First-principles data

We ran GGA-PBEsol on the Hf-W-Pd compound Hf$_2$WPd (No. 65) and found that its density of states within about 0.4 eV of the Fermi level is 0.685 states/eV per atom.